m-HfO2 (111) slab in vacuum (P21/c, 6 cation layers), bare slab, 2 La_Hf + 1 V_O per 49 Å² cell, La in the topmost cation layer by one-shot HSE06 on r2SCAN+rVV10 orbitals and geometries (remark: the same calculation in r2SCAN+rVV10 missed its lab check) => E_seg vs. slab center (negative favors segregation) -1.709 eV per La
a free-standing (111) film of 6 cation layers cut from monoclinic (P21/c) ZrO2, bare, doped with 2 La for Zr and 1 O vacancy per 49 Å² cell, dopants in the second cation layer by PBEsol on r2SCAN+rVV10 geometries (remark: the same calculation in r2SCAN+rVV10 missed its lab check) => E_seg vs. slab center (negative favors segregation) -0.662 eV per La